At the rev-vdW-DF2 level, Sn4SSe3 [Pm] (at 2 GPa) shows a unit-cell edge length a of 4.313 Å, a lattice constant b of 4.124 Å, a cell length c of 11.34 Å, a mass density of 6.123 g cm⁻³ and a mean nearest-neighbour distance of 2.725 Å.
According to GGA-PBEsol, CoNiSi4 [P4/mmm, No. 123] ((001) biaxial strain, ε = +2%) has a unit-cell edge length a of 3.843 Å, a cell length c of 5.223 Å, a mass density of 4.950 g cm⁻³, a mean nearest-neighbour distance of 2.317 Å, a minimum first-shell coordination distance d_min of Co of 2.314 Å and a maximum first-shell bond length around cobalt of 2.314 Å.